Calculated properties

Task: estimate the DFT (LDA) result for tetragonal SrAgO<sub>2</sub> [P4/mmm].
Answer: near-Fermi-level density of states (DOS, window half-width ≈ 0.2 eV) 0.160 states/eV per atom and ⟨v<sub>F</sub>⟩ 8.062 10⁵ m/s

Task: estimate the DFT (PBEsol) result for monoclinic FePt<sub>3</sub>Ni<sub>8</sub> [P2/m] (-1.5% (100) biaxial strain).
Answer: volume 11.6 A^3/atom

Task: estimate the DFT (r2SCAN) result for monoclinic Ba<sub>3</sub>Cu<sub>4</sub>Sb<sub>4</sub> [C2/m] (pressurized to 8 GPa).
Answer: maximum first-shell bond length around antimony 2.674 Å and ΔV/V -11.21 %

Q: What does LAK give for tetragonal Sr<sub>2</sub>Pd<sub>4</sub>ZnGe<sub>3</sub> [P-4m2]?
A: The near-Fermi-level density of states (DOS, window half-width ≈ 0.2 eV) is 0.484 states/eV per atom.

Task: estimate the DFT (PBEsol) result for orthorhombic MoPtCo [Cmmm].
Answer: K<sub>0</sub> 286 GPa

Q: What does DFT (r2SCAN) give for K2NiCl5 [I4mm] (on the lattice of Rb2NiCl5)?
A: The mean NN distance is 2.522 Å and the mean distance between the potassium site and the 10 closest atoms is 3.470 Å.

Task: estimate the DFT (r2SCAN) result for tetragonal ordered In<sub>0.8</sub>Al<sub>0.2</sub>P [I-4m2].
Answer: enthalpy of formation -0.43 eV/atom

Q: What does DFT (r2SCAN) give for orthorhombic CsNa<sub>2</sub>P [Pmmn]?
A: The enthalpy of formation is -0.41 eV/atom.

Task: estimate the vdW-DF-C09 result for NaTaO2 [P63/mmc].
Answer: θ<sub>D</sub> from the mean sound velocity 536.4 K

Task: estimate the DFT (PBEsol) result for tetragonal Pu<sub>2</sub>SOCl<sub>2</sub> [P-4m2].
Answer: largest local magnetic moment (spin contribution) 4.644 μ_B

Task: estimate the DFT (PBEsol) result for hexagonal CeFe2Mg3 [#191] (remark: doubtful).
Answer: volume 19.1 A^3/atom

Task: estimate the PET-OMAD-S (machine-learned potential) result for Sc4AsTeSe3 [P1] (P1 order).
Answer: volume 22.6 A^3/atom